Simulation summary

* Al-terminated C2/m CuAl(001) with a flat, clean surface, cut with its top layer 0.22 Å above the next (Al) layer, termination variant 1, primitive surface cell, cell with β = 125°: LAK + Boltzmann transport (remark: the same calculation in r2SCAN missed its lab check on pure metals; the bare face reconstructs in a wider cell) diffuse scattering fraction 1 - p (0 for specular scattering) 0.446, ⟨Δρ·d⟩ per surface, average over current directions, thick film 10.48 μΩ cm nm, (ρ − ρ_bulk)·d per surface of a thick film, current parallel to [010] 5.27 μΩ cm nm, (ρ − ρ_bulk)·d per surface of a thick film, current parallel to [100] 15.59 μΩ cm nm, complement of the specularity parameter, 1 - p, before structural relaxation (0 for specular scattering) 0.437, thickness-normalised excess resistivity Δρ·d for one surface of a thick film, 100% diffuse scattering 23.50 μΩ cm nm
* reaction Al(Me-amd)(CH3)2* → Al(Me-amd)(CH3)* + CH3* on Ni(111), Me-amd: N,N'-dimethylacetamidinate: harmonic transition-state theory on optB88-vdW//rev-vdW-DF2 (remark: the same calculation in rev-vdW-DF2 missed its lab check on barriers) decadic logarithm of the forward rate coefficient in s⁻¹ at 200 °C 10.9, decadic logarithm of the forward rate coefficient in s⁻¹ at 300 °C 11.1, decadic logarithm of the forward rate coefficient in s⁻¹ at 400 °C 11.3, log10(k_rev/s⁻¹) at 300 °C, per site at unit coverages 8.4, log10 γ at 300 °C, γ = reaction probability per gas-surface collision 0.0
* H segregated at the Σ3 (112)[11̄0] symmetric tilt grain boundary in fcc Rh, most stable site, one solute atom per 0.71 nm²: r2SCAN meta-GGA d_min(H-Rh) at the H solute 1.82 Å, q_Bader of the H solute -0.12 e, Voronoi volume V_V of solute H 9.5 Å3
* diamond cubic Si (Fd-3m), interstitial Ti, net spin 2 μB at charge +2 and 3 μB at charge +1: HISS (remark: this level is far from its measurements; this method missed its lab check) (+2/+1) double donor level above the valence band 0.33 eV, (+2/+1) double donor level below the conduction band 1.09 eV; vs experimental value: Si (Fd-3m): defect level above the valence band 0.26 eV (for Ti, double donor (+/++), tetrahedral interstitial Ti), defect level above the valence band 0.26 eV (for Ti, double donor (+/++), interstitial)
* In-Zn-O in the amorphous phase (In:Zn at. ratio 1:1), O atom (neighbours Zn at 1.93 Å (which has 4 O), Zn at 1.97 Å (3 O), In at 2.21 Å (5 O), In at 2.49 Å (5 O); 2.77 Å from the defect) at an O vacancy holding one H (charge -1; as H on metal; the missing O was bonded to 2 In and 1 Zn; nearest metals In at 1.6 Å, In at 1.8 Å, Zn at 2.3 Å, In at 3.2 Å and In at 3.3 Å): r2SCAN meta-GGA (remark: not checked against measurements; a learned potential made the glass; the structure isn't a minimum in HSE06; it may ionize in a larger cell; metals trap two of the electrons, and in HSE06 such forms are almost never as stable as charge +1; without the cell's charged background, about 0.2 eV higher per unit of positive charge; with the core hole its sign may differ) initial-state O 1s core-level binding energy shift relative to the O average in the defect-free film 0.21 eV, initial-state contribution to the O 1s binding energy shift, referenced to the same atom with no defect present 0.36 eV
* the gas-phase dissociative ionization e⁻ + LaBr → La⁺ + Br + 2 e⁻: B2GP-PLYP-D3(BJ)//ωB97X-D3(BJ) (remark: not checked against measurements; includes a large, rough spin-orbit shift; a ground state's spin is unsure; an atom's spin-orbit lowering may be too small) thermochemical threshold at 0 K 10.19 eV
* Sr₄Ti₃O₁₀ (Ruddlesden-Popper), (001) film clamped to the lattice of SrVO3, space group Cmce, the ideal Ruddlesden-Popper cell's axes a ≤ b: DFT (PBEsol) (remark: the same calculation in PBEsol on the r2SCAN+rVV10 structure missed its lab check) optical dielectric constant along the a axis 5.80, clamped-ion permittivity along the b axis 5.80, electronic (ion-clamped) permittivity along c 5.46
* step in which surface-bound Al(N(CH₃)₂)2 and RhCl(CO)₂ react to leave Al(N(CH₃)₂)2Cl and Rh(CO)₂ bound to the (110) face of RhAl terminated by aluminum and rhodium: optB88-vdW//rev-vdW-DF2 (remark: this method puts whole depositions too far uphill) reaction energy for separately adsorbed reactants and products -1.05 eV
* bare non-crystalline InGaZnO₄, surface Zn atom (bonded to 3 O, and to N of the adsorbate; 1.6 Å below the adsorbate-free surface's top heavy atom) beside intact adsorbed NH3, coverage 0.86 per nm²: PBEsol ΔSCF on r2SCAN+rVV10 geometries (remark: its lab check passed, but had no case like this; one small patch, and a learned potential made the glass) XPS chemical shift of Zn 2p3/2 from the substrate component 0.40 eV
* Ru₂Si (#62): RPBE + Boltzmann transport (remark: the same calculation in r2SCAN missed its lab check; the mean free path is too short for Boltzmann transport to be reliable) phonon-limited electrical resistivity along a at 673 K 147 uOhm cm, phonon-limited electrical resistivity along b at 673 K 70.2 uOhm cm, electrical resistivity due to phonon scattering at 673 K, current along c 129 uOhm cm, direction-averaged phonon-limited resistivity at 673 K 104 uOhm cm
* β-Si3N4(0001) with 6.0 NH2 and 6.0 NH per nm², reaction N-H* + SiMe3(NEt2) → N-SiMe3* + HNEt2 (first ligand exchange), 1.50 nm² cell: RPBE//r2SCAN+rVV10 (remark: not checked against measurements; the by-product is still bonded) reaction energy ΔE, separated reactants → adsorbed products (before desorption) 2.86 eV
* monoclinic hafnium oxide (#14), Bᵢ, net spin 0 μB at charge -1 and 1 μB at charge -2: HSE06 hybrid DFT (remark: one charge is never the lowest (negative U); such energies were too low in their lab check) vertical excitation energy from the defect level to the CBM, initial charge state -2 2.11 eV
* TiN(001)/m-HfO₂(010)/TiN(001) stack with 3.7 extra O atoms per nm², O atom (bonded to 1 Ti at 1.98 Å and 2 Hf at 2.05 to 2.20 Å; 2.0 Å into the monoclinic HfO2(010) from the electrode's outer plane) in a stack: r2SCAN meta-GGA (remark: one small model of the interface) O Bader charge (ground state) -1.32 e, screening charge (electrons gained) on the core-hole atom in bands within roughly 1 eV of E_F 0.00
* gaseous HfOCl2, name: dichlorooxohafnium: ωB97M-V//ωB97X-D3(BJ) O 2p character of the vertically ionized orbital 72 %, Cl 3p character of the vertically ionized orbital 19 %, Hf 5d character of the vertically ionized orbital 7 %, root-mean-square radius of the orbital emptied on vertical ionisation 1.6 Å
* S in place of one Al atom 1.1 Å below the Al-terminated Al3Ti(110) surface: r2SCAN+rVV10 on rescaled rev-vdW-DF2 geometries (remark: the same calculation in rev-vdW-DF2 missed its lab check on pure metals) ΔE for host + H₂S(g) → host with S replacing one Al + H₂(g) + Al(s) -0.21 eV, E_seg (vs. equivalent site 4.0 Å deep, negative when this site is preferred) 0.16 eV
* 2×1-reconstructed clean Si(001), reaction PH3(g) → PH2* + H* (dissociative adsorption) at the two atoms of one dimer (bare Ge and bare Ge), 2.36 nm² cell: RPBE//r2SCAN+rVV10 (remark: not checked against measurements; the adsorbed state is at another site) adsorption energy of the reactant before it reacts (negative values mean binding) -0.70 eV
* aqueous-phase ligand substitution step [Hf(OH)₂(H₂O)₆]²⁺ + NH₃ ⇄ [Hf(NH₃)(OH)₂(H₂O)₅]²⁺ + H₂O: ωB97M-V/SMD//B3LYP-D4 with 12 explicit outer waters plus a DLPNO-CCSD(T) correction found without them (remark: not checked against measurements, and ωB97M-V/SMD's mean absolute error on binding constants is 1.8 log units) log K at 25 °C 4.7
* amorphous La2O3 on amorphous HfO2, O atom (bonded to 3 Hf at 1.96 to 2.11 Å; 5.3 Å into the amorphous HfO2 from the interface) in a stack: HSE06 ΔSCF (remark: atoms' shifts narrowly missed their lab check; one small model of the interface; includes this model's interface dipole) O 1s chemical shift from the average binding energy in the bulk-like region of the amorphous La₂O₃ 1.72 eV
* In-Ga-Zn oxide (amorphous, 1:2:1 metal atomic ratio), O atom (bonded to 3 In and 1 Zn; 2.92 Å from the defect) at an O vacancy holding one H (charge -1; as H on metal; the missing O was bonded to 1 In, 2 Ga and 1 Zn; nearest metals Ga at 1.8 Å, In at 2.0 Å, In at 2.2 Å, Zn at 2.5 Å and In at 3.2 Å): LAK on r2SCAN geometries (remark: such values missed their lab check; a learned potential made the glass; the structure isn't a minimum in HSE06; metals trap two of the electrons, and in HSE06 such forms are almost never as stable as charge +1) ¹⁷O NMR quadrupolar coupling parameter C_Q -3.24 MHz
* SiH₃Cl* dissociation to SiH₃* + Cl* over Si-precovered, Si-terminated CoSi₂(111) (16.1 adatoms/nm²), 1.12 nm² cell: rev-vdW-DF2 (remark: not checked against measurements) reaction energy for separately adsorbed reactants and products -0.95 eV
* Ge(100)-(2×1), with one H on each dimer atom, etch step (*Ge)GeF3 + HF(g) + H2O(g) → *GeH + GeF4(g) + H2O(g) (HF breaking the last Ge-Ge back bond, with H2O as the proton's relay; once the site has reacted with 2 HF), 1.28 nm² cell: r2SCAN+rVV10 ZPE(TS) − ZPE(adsorbed reactant) -0.10 eV, zero-point energy correction to the TS energy with respect to the isolated reactants 0.06 eV, ΔE_ZPE (coadsorption of both molecules, before reaction) 0.16 eV
* a-Al₂O₃ functionalized with OH at 7.2 groups/nm², Br atom (bonded to Hf, and to Al of the surface) of intact adsorbed HfBr4, coverage 0.90 per nm²: r2SCAN ΔSCF on r2SCAN+rVV10 geometries (remark: not checked against measurements; one small patch, and a learned potential made the glass; the surface is metastable, as it has a lower form; a bond of the surface opens) Br 3d5/2 BE shift (reference: Br attached to Hf in HfBr₄ vapor) -2.37 eV, initial-state term of ΔE_B(Br 3d5/2) relative to Br attached to Hf in HfBr₄ gas -1.56 eV, Br 3d5/2 BE shift due to final-state effects, referenced to Br bound to Hf in HfBr₄ vapor -0.81 eV
* Ru(C2H5)F4 adsorbed on Al-terminated RuAl(100): RPBE//rev-vdW-DF2 (remark: the same calculation in rev-vdW-DF2 missed its lab check) formation energy relative to Ru(s), CH₄(g), HF(g) and H₂(g) -2.13 eV
* pseudomorphic Nb on clean MgO(100): r2SCAN+rVV10 (remark: this method missed its lab check on wetting) formation energy per atom of monolayer 1 relative to the unstrained bulk metal (negative = wetting) 2.11 eV, energy change per atom on transferring metal from its unstrained bulk to monolayer 2 -0.04 eV, energy change per atom on transferring metal from its unstrained bulk to monolayer 3 0.29 eV, first-monolayer wetting energy per unit area relative to the bulk metal (negative = wetting) 3.85 J/m², energy released per atom on forming the first monolayer from free gas-phase atoms (positive if exothermic) 4.65 eV
* Al₇BN₈ (#8), Ti_Al, an ordered alloy, on the 4b site with 4 N neighbours at a mean 1.90 Å: r2SCAN meta-GGA distance between Ti and its nearest neighbor N in the +1 charge state 1.89 Å, Ti dopant offset from the lattice site at q = +1 0.07 Å, distance between Ti and its nearest neighbor N in the 0 charge state 1.97 Å, Ti dopant offset from the lattice site at q = 0 0.11 Å, distance between Ti and its nearest neighbor N in the -2 charge state 2.01 Å, Ti dopant offset from the lattice site at q = -2 0.29 Å
* the aqueous cleavage of the Si-O bond of Si(OH)2-O in the ring Si(OH)2O(SiH2O)4 (a cluster model of SiO2) by water, 3 further explicit waters, in pure water, associative path: r2SCAN-D4/SMD//B3LYP-D4 (remark: this method missed its lab check; the change with temperature is unreliable) log10 of the reaction rate per bond in 1/s from the Eyring equation for pure water at 80 °C 1.0, log10 of the reaction rate per bond in 1/s from the Eyring equation for pure water at 160 °C 1.3
* the sublimation Ti2(C10H15N)2(NMe2)4(s) → Ti2(C10H15N)2(NMe2)4(g) (C10H15N has SMILES [N-2]C12CC3CC(CC(C3)C1)C2), molecular crystal, space group P21/c, 2 formula units per primitive cell: PBE0-D4//rev-vdW-DF2 (remark: the same calculation in rev-vdW-DF2 missed its lab check on differences between like compounds) electronic sublimation energy (no vibrational corrections) 143.0 kJ/mol, enthalpy of sublimation at 298 K, estimated as the static sublimation energy minus 2RT 138.1 kJ/mol, D4 dispersion correction to the static sublimation energy 168.8 kJ/mol
* the reaction Ni(CH2CHCH2)(Cp)* → Ni(cyclo[CCHCHCHCH])(CH2CHCH2)* + H* on Al/Ni-terminated NiAl(110) precovered with 2.1 CH2CHCH2 per nm², 0.94 nm² cell: rev-vdW-DF2 transition-state C–H bond length for the bond being broken 1.61 Å, imaginary frequency of the transition state (magnitude, rigid slab) 931 1/cm, q_ads(TS), net Bader charge -0.31 e, ZPE correction to the forward barrier -0.18 eV
* amorphous SiO2 with 4.1 F per nm², etch step (*O)2SiF2 + H2O(g) → (*O)SiF2(OH) + *OH (H2O breaking the Si-O back bond), at the Si that starts bonded to F at 1.56, F at 1.58, O at 1.60 and O at 1.61 Å, whose 1.61 Å bond breaks, 1.45 nm² cell: RPBE//r2SCAN+rVV10 (remark: r2SCAN+rVV10 missed its lab check on barriers; one patch of a glass that a learned potential made; one site of one small amorphous model; the surface is metastable, as it has a lower form) barrier height ΔE‡ above the adsorbed pre-reaction complex 1.06 eV, E(TS) − E(separated reactants) 1.20 eV, energy barrier for the reverse reaction 0.93 eV, largest energy rise from any state to a later one on the reaction profile (overall barrier) 1.20 eV
* defect complex of Al_In and H near the interface of amorphous HfO₂ on amorphous In₂O₃, 3.0 Å into the amorphous In2O3 from interface 1: r2SCAN meta-GGA (remark: one site in one model; not checked against measurements) energy required to remove the H atom to a free neutral atom at fixed defect charge +2 3.85 eV, energy required to remove the H atom to a free neutral atom at fixed defect charge +1 4.84 eV, binding energy of H relative to a free H atom (positive if bound), Fermi level at the VBM of amorphous In₂O₃ 4.91 eV, energy required to remove the H atom to a free atom, with the Fermi level at midgap of amorphous In₂O₃ 4.35 eV, E_bind of H (isolated-atom reference, positive = stable against loss of the atom), E_F at the amorphous In₂O₃ CBM 4.05 eV
* reaction MoO(acac)2* → Mo(acac)2* + O* on Mo(321), acac: acetylacetonate: harmonic transition-state theory on r2SCAN+rVV10//rev-vdW-DF2 (remark: the same calculation in rev-vdW-DF2 missed its lab check on barriers) decadic logarithm of the forward rate coefficient in s⁻¹ at 200 °C 7.9, decadic logarithm of the forward rate coefficient in s⁻¹ at 300 °C 8.8, decadic logarithm of the forward rate coefficient in s⁻¹ at 400 °C 9.5, log10(k_rev/s⁻¹) at 300 °C, per site at unit coverages 8.1
* bare W(110), surface W atom (bonded to H and 10 W, and to Br of the adsorbate; 0.1 Å above the adsorbate-free surface's top heavy atom) beside reacted HBr (split into Br (on W) and H (on W)), coverage 0.88 per nm²: PBEsol ΔSCF on r2SCAN+rVV10 geometries (remark: its lab check passed, but had no case like this; other products may be lower) W 4f7/2 XPS peak position on a Fermi-referenced binding-energy scale calibrated with one measured line 31.37 eV, XPS chemical shift of W 4f7/2 from the substrate component -0.02 eV